According to rev-vdW-DF2, N<sub>2</sub>O* → NO* + N* on Cp-precovered Mo(110) (2.3 Cp/nm²) (supercell area of 1.75 nm²) has a N–N separation in the transition state of the bond undergoing scission of 1.84 Å, a magnitude of the imaginary vibrational wavenumber at the saddle point, slab kept rigid of 311 cm⁻¹, a Bader charge on the adsorbate in the transition state (net) of -1.81 e and a ZPE difference between transition state and initial state of -0.04 eV.
At the HISS level, a vanadium-for-La substitution in hexagonal lanthanum(III) oxide (total spin moment of 0 μB in the +2 charge state and 1 μB in the +1 charge state) (remark: the host also self-traps holes; such barriers missed their lab check, and real ones can be far lower) shows a classical hole-capture energy barrier from the crossing of the configuration-coordinate curves, initial charge +1 of 0.21 eV and a Marcus barrier for valence-band hole capture by the +1 charge state of 0.18 eV.